compound, symmetry, case, theory, theoretical energy band gap [eV]
AlAsInSb(11-20), "P3m1, trigonal", 13.0 Å film, DFT-PBEsol, 0.77